Simulation summary

According to optB88-vdW//rev-vdW-DF2, AlH(CH3)Br adsorbed on the Al/Sc-terminated Al3Sc(111) surface (remark: the same calculation in rev-vdW-DF2 missed its lab check on binding energies; some starts fell apart, so it may be short-lived) has a ΔG_ads (harmonic approximation, 200 °C, 10 Pa) of -0.47 eV, a ΔG_ads (harmonic approximation, 300 °C, 10 Pa) of -0.21 eV and a ΔG_ads (harmonic approximation, 400 °C, 10 Pa) of 0.05 eV.

According to ωB97M-V/SMD//B3LYP-D4, Si-Si bond cleavage in SiH2(SiH3)-SiH3 (a cluster model of silicon) by HCl in aqueous solution (3 further explicit waters, etchant at 1 mol/L, its parts already together, direct path with no adduct) (remark: this method missed its lab check) has a Gibbs energy change ΔG for forming the prereaction complex from the separated reactants at 25 °C of 28.9 kJ mol⁻¹, a Gibbs energy of the transition state relative to the separated reactants (Si-Cl forms, Si-Si breaks and H transfer, 25 °C) of 126.4 kJ/mol and a ΔG(separated reactants → product complex) at 25 °C of -34.8 kJ mol⁻¹.

At the r²SCAN+rVV10 level, an unsupported 2-cation-layer HfO2 (111) slab cleaved from the monoclinic P21/c phase (bare) (remark: not checked against measurements) shows an average bond length of 2-fold coordinated surface O of 1.99 Å, a mean Bader charge of 2-coordinate oxygen at the surface of -1.27 e, an average bond length of 3-fold coordinated surface O of 2.13 Å, a mean Bader charge of 3-coordinate oxygen at the surface of -1.32 e, an average bond length of 4-fold coordinated surface O of 2.19 Å and a mean Bader charge of 4-coordinate oxygen at the surface of -1.33 e.

At the r2SCAN meta-GGA level, an O atom (bonded to 1 In, 1 Ga and 1 Zn; 3.54 Å from the defect) at an O vacancy holding one H (charge -1; as H on metal; the missing O was bonded to 2 In and 2 Zn; nearest metals Zn at 2.1 Å, In at 2.2 Å, In at 2.3 Å, Zn at 2.3 Å and Ga at 3.4 Å) in amorphous InGaZnO4 of low density (5.24 g/cm³) (remark: not checked against measurements; a learned potential made the glass; it may ionize in a larger cell; metals trap two of the electrons, and in HSE06 such forms are almost never as stable as charge +1; without the cell's charged background, about 0.2 eV higher per unit of positive charge; with the core hole its sign may differ) shows an initial-state O 1s core-level binding energy shift relative to the O average in the defect-free film of 0.10 eV and an initial-state chemical shift of the O 1s XPS binding energy from the same atom's defect-free value of 0.07 eV.